First-principles data

Ru (P63/mmc), adsorbed atomic O on the (0001) surface, unreconstructed, with the B step (close-packed, with a triangular microfacet), on the vicinal (01-19) surface with terraces 10.5 Å wide on average, between A and B steps in turn, one O per 8.1 Å of step, with O at the step, in an hcp hollow, bonded to 2 Ru of the terrace and 1 Ru of the step's foot by PBEsol => vertical distance above the unrelaxed step edge -0.94 Å, signed horizontal distance from the ideal, unrelaxed step edge (downhill positive) 2.45 Å, shortest oxygen-ruthenium distance 1.98 Å
Cu (Fm-3m), solute Mo on the (111) surface, unreconstructed, with the A step (close-packed, with a square microfacet), on the vicinal (557) surface with terraces 12.4 Å wide, one Mo per 7.6 Å of step, with Mo in place of a step-edge Cu atom by PBEsol => vertical distance above the unrelaxed step edge -0.03 Å, signed horizontal distance from the ideal, unrelaxed step edge (downhill positive) 0.04 Å, shortest molybdenum-copper distance 2.53 Å